Computed values

Calculations on La2MnScS6 [P21/c] with r²SCAN shifted to the HSE06 gap yield a RI (long-wavelength limit) of 2.99, a high-frequency dielectric constant of 8.95, a RI at 589 nm of 2.94, a Δn(λ → ∞) of 0.233, a double refraction for 589 nm light of 0.208 and an optical absorption edge at 1 μm⁻¹ (direct transitions only) of 0.86 eV.